| Crystal | System | Method | Remark | ⁷¹Ga QCC (C_Q) [MHz] |
|---|---|---|---|---|
| amorphous ternary oxide containing gallium and zinc in a mole ratio of 5 to 1 | Ga atom (bonded to 4 O at 1.85 to 1.95 Å), non-defective cell, melt-quench realization 5 | HSE06 on r2SCAN geometries | such values missed their lab check; a learned potential made the glass | 30.4 |
| amorphous In-Ga oxide (In:Ga = 1:5) | Ga atom (bonded to 4 O; 3.81 Å from the defect) at interstitial H (charge +1; as a hydroxyl; nearest metals Ga at 2.5 Å, Ga at 2.6 Å, In at 2.8 Å, Ga at 2.8 Å and In at 2.9 Å) | HSE06 on r2SCAN geometries | such values missed their lab check; a learned potential made the glass; the sign means little, as η is near 1 | -16.4 |